crystal  symmetry  system  method  work function [eV]  experiment
ScTiN2  I41/amd  (100) surface  r²SCAN  2.36  -
SnTa2Se4 (010) surface  Imm2  -  r²SCAN+rVV10  3.63  -
Mg3InN  Pm-3m  (111) surface  r²SCAN  4.13  -
MgTi4Co5  P4/mmm  (110) surface  r²SCAN  4.25  -
CaCu6Ge2 (0001) surface  R-3m  -  r²SCAN  2.67  -
CaMg4Au2 (100) surface  P4_2/mnm  -  r²SCAN  3.18  -
Mg3NiRh2  Cmmm  (131) surface, no spin  GGA-PBEsol  4.22  -
Sr2Cu2In (112) surface  Immm  -  GGA-PBEsol  3.04  -
Sc3P2S (105) surface  Immm  -  r²SCAN  3.38  -
Hf4GaC2 (10-11) surface  P6_3/mmc  -  r²SCAN  3.67  -
Hf2Sn (011) surface  Pnma  -  r²SCAN  4.14  -
γ''-NbNi3 (111) surface  I4/mmm  ISPIN = 1  r²SCAN  4.40  -
hcp Tm (10-11) surface  -  -  r²SCAN+rVV10  3.32  Tm (hcp, P63/mmc): work function 3.12 eV (thermionic)
Zr5CuSb3 (21-30) surface  P6_3/mcm  -  r²SCAN  3.99  -
SrZnBi2  I4/mmm  (105) surface  GGA-PBEsol  3.67  -
Ag8In (411) surface  I4/mmm  -  r²SCAN  4.28  -
HfMn6Sn6 (10-11) surface  P6/mmm  -  r²SCAN  4.40  -
Er6Ni2Sn  Immm  (101) surface, no spin  r²SCAN  3.63  -
Ta3Te2  I4/mmm  (001) surface  r²SCAN+rVV10  3.77  -
delta-AuSn (21-30) surface  P6_3/mmc  -  r²SCAN  4.38  -
A15 Mo3Ge  Pm-3n  (221) surface  r²SCAN  4.18  -
NiIr3Si2  P21/m  (001) surface, no spin  r²SCAN  4.98  -
ZnAl2Si (221) surface  P4/mmm  -  r²SCAN+rVV10  4.32  -
D022-TiGa3 (110) surface  -  -  r²SCAN  4.23  -